DFT (PBEsol) gives a (110) slab of tetragonal Ru5 Si4 Ta1 in P4/mmm (8.2 Å film) a work function of 4.8 eV.

DFT (PBEsol) predicts that a (010) slab of orthorhombic Mg2 Si1 Zn1 in Amm2 (11.7 Å film) has a work function of 4.0 eV.

HSE06 hybrid DFT predicts that a slab model of the (100) surface of Al1 Ni1 Rh1 Y2 (about 8 Å thick (on the ordered crystal's own axes), with Zn for the outermost Al) (remark: doubtful: this k-mesh is coarse for a metal) has a work function of 3.4 eV.

DFT (PBEsol) predicts that the (100) surface of Sc2Se in Pnma (7.2 Å film) has a work function of 3.5 eV.

HSE06 hybrid DFT predicts that a (100) slab of tetragonal Cu8 Pd1 in I4/mmm (7.6 Å film) (remark: doubtful) has a work function of 4.2 eV.

MS0 predicts that a Sb(S) center (2-fold site) in a sheet of S3 Sn2 (1 in 18) (remark: doubtful) has a work function of 4.9 eV.

DFT-LDA predicts that a (001) film of ZrWSi (about 8 Å thick (on the ordered crystal's own axes), with Ta for the outermost Zr) has a work function of 4.9 eV.

r2SCAN+SOC predicts that a (110) slab of tetragonal Ge1 Si3 V1 W1 in P4mm (6.8 Å film) has a work function of 4.3 eV.

r2SCAN meta-GGA predicts that a slab model of the (110) surface of Hg1 Pt1 (about 8 Å thick, with Mn for the outermost Hg) has a work function of 4.6 eV.

MS-B86bl predicts that a slab model of the (101) surface of Sc1 Se1 Zr1 (about 10 Å thick (on the ordered crystal's own axes)) has a work function of 3.3 eV.

DFT (PBEsol) gives a (001) slab of orthorhombic Au2 La1 Ni1 in Cmcm (7.5 Å film) a work function of 4.3 eV.

DFT (PBEsol) gives a (010) slab of triclinic O3 Ru1 V1 in P-1 (8.5 Å film) (remark: doubtful) a work function of 4.4 eV.

DFT (PBEsol) gives the (10-10) surface of Sr2RhGa6 in P-3m1 (15.6 Å film) a work function of 2.7 eV.

rVV10 gives a sheet of HfSnSSe3 in Pm (2 layers) a work function of 6.0 eV.

r2SCAN meta-GGA predicts that a (100) slab of tetragonal Au2 Gd1 Si2 in I4/mmm (6.3 Å film) has a work function of 4.4 eV.

HSE12 gives a (11-20) slab of rhombohedral Be6 Ni1 Zn1 in R-3m (7.3 Å film) a work function of 5.1 eV.

SCAN+rVV10 gives a (11-20) slab of trigonal Ir1 Pd1 Ru1 in P3m1 (8.1 Å film) a work function of 4.8 eV.

HSE06 hybrid DFT gives a (001) film of Sc2Zr2N3 (about 11 Å thick (on the ordered crystal's own axes)) a work function of 3.5 eV.

HSE12+SOC gives a (010) slab of orthorhombic B4 Nb1 Ti2 in Immm (8.1 Å film) a work function of 4.6 eV.

r2SCAN meta-GGA predicts that a (001) slab of monoclinic Al2 La2 Pd1 in C2/m (9.2 Å film) (remark: doubtful: the cells may differ in a second way, such as a distortion that only some of them made, so their differences needn't come from the stated change) has a work function of 2.9 eV.

r2SCAN meta-GGA predicts that a slab model of the (10-10) surface of Ga1 Mn3 (about 9 Å thick) (remark: not the ground state; doubtful) has a work function of 4.6 eV.

LDA+SOC predicts that a sheet of NbSnSe4 in C2/m (2 layers) (remark: doubtful) has a work function of 5.7 eV.

DFT (PBEsol) predicts that the (001) surface of LuVO3 in Pnma (10.3 Å film) has a work function of 3.2 eV.

HISS gives a (0001) slab of trigonal Sn1 Te2 in P-3m1 (22.8 Å film) a work function of 5.3 eV.